Simulation summary

amorphous In-Ga-Zn oxide (In:Ga:Zn = 4:1:1), 20 O atoms (those within 4 Å of the defect) at an O vacancy holding one H (charge -1; as H on metal; the missing O was bonded to 2 In and 1 Ga; nearest metals In at 1.7 Å, In at 1.8 Å, In at 2.1 Å, In at 3.0 Å and In at 3.6 Å) by DFT-r2SCAN (remark: not checked against measurements; a learned potential made the glass; it may ionize in a larger cell; metals trap two of the electrons, and in HSE06 such forms are almost never as stable as charge +1; without the cell's charged background, about 0.2 eV higher per unit of positive charge) → initial-state contribution to the mean oxygen 1s binding-energy shift from the same atoms in the absence of the defect -0.05 eV
amorphous In-Ga-Zn oxide (In:Ga:Zn = 2:1:1), 10 O atoms (those within 4 Å of the defect) at an O vacancy (charge +2; the missing O was bonded to 2 In and 1 Zn; nearest metals In at 2.2 Å, Zn at 2.4 Å, In at 2.4 Å, In at 3.1 Å and Zn at 3.2 Å) by DFT-r2SCAN (remark: not checked against measurements; a learned potential made the glass; without the cell's charged background, about 0.2 eV higher per unit of positive charge) → initial-state contribution to the mean oxygen 1s binding-energy shift from the same atoms in the absence of the defect 0.09 eV
monoclinic HfO2(010) between TiN(001) electrodes, model's 2 O atoms bonded to four Hf and one Ti in the monoclinic HfO2(010) in a stack by PBEsol on r2SCAN geometries (remark: atoms' shifts narrowly missed their lab check; one small model of the interface; the stack has a lower, rebuilt form; the shift's zero is unsure by a few tenths of an eV) → site-averaged O 1s core-level binding-energy shift (initial-state approximation, referenced to the mean for monoclinic HfO2(010) sites 3 to 5.5 Å from the metal) 0.74 eV, min ΔE_init(O 1s) relative to the mean binding energy 3–5.5 Å from the metal in monoclinic HfO2(010) 0.52 eV, maximum initial-state O 1s core-level shift relative to the mean line in monoclinic HfO2(010) at 3 to 5.5 Å from the metal 0.96 eV
low-density amorphous structure of InGaZnO4 at 5.24 grams per cubic centimetre, 12 O atoms (those within 4 Å of the defect) at an O vacancy holding one H (charge -1; as H on metal; the missing O was bonded to 2 In, 1 Ga and 1 Zn; nearest metals Zn at 1.8 Å, Ga at 1.9 Å, In at 2.0 Å, In at 2.6 Å and In at 3.8 Å) by DFT-r2SCAN (remark: not checked against measurements; a learned potential made the glass; it may ionize in a larger cell; metals trap two of the electrons, and in HSE06 such forms are almost never as stable as charge +1; without the cell's charged background, about 0.2 eV higher per unit of positive charge) → initial-state contribution to the mean oxygen 1s binding-energy shift from the same atoms in the absence of the defect -0.10 eV
amorphous mixed oxide of indium, gallium and zinc in the atomic proportions 2:2:1, 11 non-hydroxyl O atoms (those within 4 Å of the defect) at interstitial H (charge -1; as a hydroxyl; nearest metals Ga at 2.3 Å, In at 2.7 Å, Ga at 2.9 Å, In at 2.9 Å and Ga at 2.9 Å) by DFT-r2SCAN (remark: not checked against measurements; a learned potential made the glass; metals trap two of the electrons, and in HSE06 such forms are almost never as stable as charge +1; without the cell's charged background, about 0.2 eV higher per unit of positive charge) → initial-state contribution to the mean oxygen 1s binding-energy shift from the same atoms in the absence of the defect 0.02 eV
amorphous mixed oxide of indium, gallium and zinc in the atomic proportions 4:2:3, 21 non-hydroxyl O atoms (those within 4 Å of the defect) at an O vacancy holding two H (charge +2; as one H on metal and a hydroxyl; the missing O was bonded to 3 In; nearest metals In at 2.1 Å, In at 2.5 Å, Zn at 2.8 Å, In at 2.9 Å and Zn at 3.4 Å) by DFT-r2SCAN (remark: not checked against measurements; a learned potential made the glass; without the cell's charged background, about 0.2 eV higher per unit of positive charge) → initial-state contribution to the mean oxygen 1s binding-energy shift from the same atoms in the absence of the defect 0.10 eV
amorphous mixed oxide of indium, gallium and zinc in the atomic proportions 1:3:2, 13 O atoms (those within 4 Å of the defect) at an O vacancy holding one H (charge -1; as H on metal; the missing O was bonded to 1 In, 1 Ga and 2 Zn; nearest metals Ga at 1.5 Å, Zn at 1.9 Å, Zn at 2.6 Å, In at 2.7 Å and Ga at 3.6 Å) by DFT-r2SCAN (remark: not checked against measurements; a learned potential made the glass; it may ionize in a larger cell; metals trap two of the electrons, and in HSE06 such forms are almost never as stable as charge +1; without the cell's charged background, about 0.2 eV higher per unit of positive charge) → initial-state contribution to the mean oxygen 1s binding-energy shift from the same atoms in the absence of the defect -0.38 eV
a-InZnO (In:Zn = 1:1), 18 non-hydroxyl O atoms (those within 4 Å of the defect) at an O vacancy holding two H (charge +2; as one H on metal and a hydroxyl; the missing O was bonded to 4 In; nearest metals In at 2.0 Å, In at 2.1 Å, In at 2.4 Å, In at 2.6 Å and In at 3.5 Å) by DFT-r2SCAN (remark: not checked against measurements; a learned potential made the glass; without the cell's charged background, about 0.2 eV higher per unit of positive charge) → initial-state contribution to the mean oxygen 1s binding-energy shift from the same atoms in the absence of the defect 0.17 eV
amorphous mixed oxide of indium, gallium and zinc in the atomic proportions 5:1:3, 12 O atoms (those within 4 Å of the defect) at interstitial H (charge -1; as H on metal; nearest metals In at 2.0 Å, In at 2.1 Å, In at 2.3 Å, Zn at 2.8 Å and Ga at 3.4 Å) by DFT-r2SCAN (remark: not checked against measurements; a learned potential made the glass; usually not the lowest form at this charge; without the cell's charged background, about 0.2 eV higher per unit of positive charge) → initial-state contribution to the mean oxygen 1s binding-energy shift from the same atoms in the absence of the defect 0.04 eV
amorphous mixed oxide of indium, gallium and zinc in the atomic proportions 3:1:2, 12 O atoms (those within 4 Å of the defect) at an O vacancy (charge +2; the missing O was bonded to 1 In, 1 Ga and 2 Zn; nearest metals Zn at 2.6 Å, Zn at 2.9 Å, Ga at 3.1 Å, In at 3.1 Å and In at 3.4 Å) by DFT-r2SCAN (remark: not checked against measurements; a learned potential made the glass; includes a lasting rearrangement of the glass; without the cell's charged background, about 0.2 eV higher per unit of positive charge) → initial-state contribution to the mean oxygen 1s binding-energy shift from the same atoms in the absence of the defect -0.05 eV
amorphous mixed oxide of indium, gallium and zinc in the atomic proportions 2:3:1, 13 O atoms (those within 4 Å of the defect) at an O vacancy holding one H (charge +1; as H on metal; the missing O was bonded to 2 In and 1 Ga; nearest metals Ga at 1.7 Å, In at 2.1 Å, In at 3.3 Å, In at 3.5 Å and Ga at 3.6 Å) by DFT-r2SCAN (remark: not checked against measurements; a learned potential made the glass; without the cell's charged background, about 0.2 eV higher per unit of positive charge) → initial-state contribution to the mean oxygen 1s binding-energy shift from the same atoms in the absence of the defect 0.08 eV
amorphous Ga2O3 (a-Ga2O3), 108 O atoms, defect-free, quenched sample 4 by DFT-r2SCAN (remark: not checked against measurements; a learned potential made the glass) → average initial-state O 1s binding energy shift of the 97 atoms coordinated by 3 Ga, relative to the average over all O atoms 0.00 eV, average initial-state O 1s binding energy shift of the 9 atoms coordinated by 4 Ga, relative to the average over all O atoms 0.12 eV
HfO2/In-terminated InP(001), model's 6 O atoms bonded to three Hf and one In in the amorphous HfO2 in a stack by PBEsol on HSE06 geometries (remark: atoms' shifts narrowly missed their lab check; one small model of the interface) → mean initial-state ΔBE(O 1s) relative to the a-HfO2 interior average 0.22 eV, lowest initial-state shift ΔE_B of the O 1s level relative to its mean in the interior of the amorphous HfO2 -0.18 eV, maximum initial-state O 1s core-level shift relative to the mean line inside the amorphous HfO2 0.44 eV
amorphous Al2O3 film on amorphous InGaZn4O7, model's 9 O atoms bonded to three Zn and one Ga in the amorphous InGaZn4O7 in a stack by PBEsol on HSE06 geometries (remark: atoms' shifts narrowly missed their lab check; one small model of the interface) → mean initial-state ΔBE(O 1s) relative to the a-InGaZn4O7 interior average 0.06 eV, lowest initial-state shift ΔE_B of the O 1s level relative to its mean in the interior of the amorphous InGaZn4O7 -0.41 eV, maximum initial-state O 1s core-level shift relative to the mean line inside the amorphous InGaZn4O7 0.57 eV
a-InZnO (In:Zn = 1:3), 12 O atoms (those within 4 Å of the defect) at an O vacancy holding one H (charge +1; as H on metal; the missing O was bonded to 1 In and 3 Zn; nearest metals Zn at 1.9 Å, Zn at 1.9 Å, Zn at 2.5 Å, In at 2.7 Å and In at 3.3 Å) by DFT-r2SCAN (remark: not checked against measurements; a learned potential made the glass; the structure isn't a minimum in HSE06; without the cell's charged background, about 0.2 eV higher per unit of positive charge) → initial-state contribution to the mean oxygen 1s binding-energy shift from the same atoms in the absence of the defect 0.07 eV
a-InZnO (In:Zn = 5:1), 22 non-hydroxyl O atoms (those within 4 Å of the defect) at an O vacancy holding two H (charge +2; as one H on metal and a hydroxyl; the missing O was bonded to 4 In and 1 Zn; nearest metals Zn at 2.0 Å, In at 2.3 Å, In at 2.6 Å, In at 2.7 Å and In at 2.8 Å) by DFT-r2SCAN (remark: not checked against measurements; a learned potential made the glass; without the cell's charged background, about 0.2 eV higher per unit of positive charge) → initial-state contribution to the mean oxygen 1s binding-energy shift from the same atoms in the absence of the defect 0.15 eV
amorphous-SiO2/β-Ga2O3(-201) stack, model's 5 O atoms bonded to two Ga and one Si in the amorphous SiO2 in a stack by PBEsol on HSE06 geometries (remark: atoms' shifts narrowly missed their lab check; one small model of the interface; includes this model's interface dipole) → mean initial-state O 1s binding-energy shift (relative to the mean line inside the β-Ga2O3) -0.02 eV, lowest initial-state O 1s binding-energy shift (relative to the mean line inside the β-Ga2O3) -0.52 eV, highest initial-state O 1s binding-energy shift (relative to the mean line inside the β-Ga2O3) 0.30 eV
amorphous In-Ga-Zn oxide (In:Ga:Zn = 2:1:2), 12 O atoms (those within 4 Å of the defect) at an O vacancy holding one H (charge +1; as H on metal; the missing O was bonded to 2 In, 1 Ga and 1 Zn; nearest metals Zn at 1.9 Å, In at 2.2 Å, Ga at 2.4 Å, In at 2.6 Å and Zn at 3.1 Å) by DFT-r2SCAN (remark: not checked against measurements; a learned potential made the glass; without the cell's charged background, about 0.2 eV higher per unit of positive charge) → initial-state contribution to the mean oxygen 1s binding-energy shift from the same atoms in the absence of the defect 0.14 eV
amorphous In-Ga-Zn oxide (In:Ga:Zn = 2:1:3), 11 O atoms (those within 4 Å of the defect) at interstitial H (charge -1; as H on metal; nearest metals In at 1.8 Å, In at 2.5 Å, In at 2.9 Å, In at 3.2 Å and Zn at 3.3 Å) by DFT-r2SCAN (remark: not checked against measurements; a learned potential made the glass; usually not the lowest form at this charge; without the cell's charged background, about 0.2 eV higher per unit of positive charge) → initial-state contribution to the mean oxygen 1s binding-energy shift from the same atoms in the absence of the defect -0.11 eV
amorphous In-Ga-Zn oxide (In:Ga:Zn = 1:1:2), 20 non-hydroxyl O atoms (those within 4 Å of the defect) at an O vacancy holding two H (charge +2; as one H on metal and a hydroxyl; the missing O was bonded to 2 In and 2 Zn; nearest metals Zn at 1.8 Å, In at 2.1 Å, In at 2.4 Å, Zn at 3.0 Å and Ga at 3.4 Å) by DFT-r2SCAN (remark: not checked against measurements; a learned potential made the glass; without the cell's charged background, about 0.2 eV higher per unit of positive charge) → initial-state contribution to the mean oxygen 1s binding-energy shift from the same atoms in the absence of the defect 0.17 eV
amorphous mixed oxide of indium, gallium and zinc in the atomic proportions 3:1:1, 20 O atoms (those within 4 Å of the defect) at an O vacancy holding one H (charge -1; as H on metal; the missing O was bonded to 2 In and 1 Zn; nearest metals Ga at 1.1 Å, Zn at 1.8 Å, Zn at 2.0 Å, In at 3.3 Å and Zn at 3.4 Å) by DFT-r2SCAN (remark: not checked against measurements; a learned potential made the glass; it may ionize in a larger cell; metals trap two of the electrons, and in HSE06 such forms are almost never as stable as charge +1; without the cell's charged background, about 0.2 eV higher per unit of positive charge) → initial-state contribution to the mean oxygen 1s binding-energy shift from the same atoms in the absence of the defect -0.09 eV
amorphous Y2O3 film on amorphous SiO2, model's 50 O atoms bonded to two Si in the amorphous SiO2 in a stack by PBEsol on HSE06 geometries (remark: atoms' shifts narrowly missed their lab check; one small model of the interface; includes this model's interface dipole) → mean initial-state ΔBE(O 1s) relative to the a-Y2O3 interior average 1.38 eV, lowest initial-state shift ΔE_B of the O 1s level relative to its mean in the interior of the amorphous Y2O3 1.02 eV, maximum initial-state O 1s core-level shift relative to the mean line inside the amorphous Y2O3 2.24 eV
amorphous SiO2 sandwiched between TiN(001) electrodes with 1.7 additional O atoms/nm², model's 10 O atoms bonded to one Si and one Ti in the amorphous SiO2 in a stack by PBEsol on r2SCAN geometries (remark: atoms' shifts narrowly missed their lab check; one small model of the interface; the shift's zero is unsure by a few tenths of an eV) → mean initial-state ΔE_B(O 1s) relative to the mean E_B at 3–5.5 Å from the metal in amorphous SiO2 -0.71 eV, O 1s ΔBE (initial state, min) vs. the a-SiO2 average at 3–5.5 Å from the metal -0.88 eV, highest O 1s binding energy shift in the initial-state approximation, relative to the average binding energy in amorphous SiO2 at 3–5.5 Å from the metal -0.47 eV
a-InGaO (In:Ga = 3:1), 11 O atoms (those within 4 Å of the defect) at interstitial H (charge -1; as H on metal; nearest metals In at 1.8 Å, In at 2.0 Å, Ga at 2.4 Å, In at 2.9 Å and In at 3.5 Å) by DFT-r2SCAN (remark: not checked against measurements; a learned potential made the glass; usually not the lowest form at this charge; includes a lasting rearrangement of the glass; without the cell's charged background, about 0.2 eV higher per unit of positive charge) → initial-state contribution to the mean oxygen 1s binding-energy shift from the same atoms in the absence of the defect -0.05 eV